First-principles data

Hf2ZnN [Cmcm], (021) surface; r²SCAN; specific surface energy: 2.16 J m⁻²
hexagonal InGaO3, (10-11)-oriented surface; r²SCAN; specific surface energy: 1.42 J m⁻²
NaBiF4 [P4/mmm], (100) surface; r²SCAN; specific surface energy: 0.43 J m⁻²
YCoSi2 [#63], (131)-oriented surface, spin polarization neglected; r²SCAN; specific surface energy: 1.51 J m⁻²
Mg2CdSe3 [#9], (33-1)-oriented surface; r²SCAN; specific surface energy: 0.48 J m⁻²
ZrCuSiAs [#129], (103)-oriented surface; r²SCAN; specific surface energy: 1.49 J m⁻²
MgZnSe2 [I-42d], (103) surface; r²SCAN; specific surface energy: 0.59 J m⁻²
CuGe2As3 [#9], (13-3)-oriented surface; r²SCAN+rVV10; specific surface energy: 0.87 J m⁻²
Cu3SnTe4 [#121], (112)-oriented surface; r²SCAN+rVV10; specific surface energy: 0.53 J m⁻²
SrMg5Si2 [#71], (103)-oriented surface; r²SCAN; specific surface energy: 0.73 J m⁻²
B20 RuSi, (221)-oriented surface; r²SCAN (remark: may be polar); specific surface energy: 2.49 J m⁻²
La3AlGe [#26], (010)-oriented surface; r²SCAN (remark: perhaps lowered by a distortion); specific surface energy: 0.96 J m⁻²
NbMn2Ni9 [#123], (100)-oriented surface; r²SCAN; specific surface energy: 2.49 J m⁻²
Fe3Co7 [#12], (101)-oriented surface; r²SCAN; specific surface energy: 2.53 J m⁻²
ZrNi2Al5 [#139], (114)-oriented surface, spin polarization neglected; r²SCAN; specific surface energy: 1.76 J m⁻²
Cu2SnTe3 [#44], (011)-oriented surface; r²SCAN+rVV10; specific surface energy: 0.49 J m⁻²
Heusler Cu2HfAl, (110)-oriented surface; r²SCAN; specific surface energy: 1.94 J m⁻²
CaAuIn [Pnma], (100) surface; r²SCAN; specific surface energy: 0.92 J m⁻²
rock-salt YBi [Fm-3m], (100) surface; r²SCAN+rVV10; specific surface energy: 0.69 J m⁻²
Hf2Ti3BN4 [C2/m], (010) surface; r²SCAN; specific surface energy: 1.65 J m⁻²
Lu5Ga3 [#193], (21-31)-oriented surface; r²SCAN; specific surface energy: 1.35 J m⁻²
MnFeGa [Pnma], (001) surface; r²SCAN; specific surface energy: 1.67 J m⁻²
NaBaHg6 [#187], (11-20)-oriented surface; r²SCAN; specific surface energy: 0.36 J m⁻²
Zn2GaO2N [#36], (100)-oriented surface; r²SCAN+rVV10; specific surface energy: 1.15 J m⁻²
spinel ZnGa2O4, (100)-oriented surface; r²SCAN; specific surface energy: 1.38 J m⁻²
Bi4Se3S3 [R3m], (0001) surface; r²SCAN+D4; specific surface energy: 0.12 J m⁻²
MnCo [#221], (210)-oriented surface; r²SCAN; specific surface energy: 2.39 J m⁻²
NiGeTeO6 [#102], (201)-oriented surface; r²SCAN+U (remark: may be polar); specific surface energy: 1.50 J m⁻²
Hf6Zn6N [Fd-3m], (311) surface; r²SCAN; specific surface energy: 1.96 J m⁻²
Ta4Mo3Fe [#47], (112)-oriented surface; r²SCAN; specific surface energy: 2.85 J m⁻²
ordered Hf0.75Zr0.25O2 [#3], (10-1)-oriented surface; r²SCAN; specific surface energy: 1.80 J m⁻²
Bi2SeS2 [Pnma], (301) surface; r²SCAN+D4; specific surface energy: 0.30 J m⁻²